When monoclinic Cu2CdSiTeSe3 (space group No. 8) is calculated with DFT (r2SCAN), the electronic contribution to the dielectric constant from r2SCAN is 9.11.
When NaTl-type LiIn is calculated with DFT (PBEsol), the bulk modulus B0 is 38 GPa. In experiments on it, the bulk modulus is 47 GPa.
When the (10-10) surface of Lu3Pt4 (space group R-3) is calculated with DFT (r2SCAN), the surface energy σ is 1.4 J/m2.
We ran hybrid DFT (HSE06) on Ba2OBr2 (space group Ibam) and found that its magnetization M is 0.0 μ_B/atom.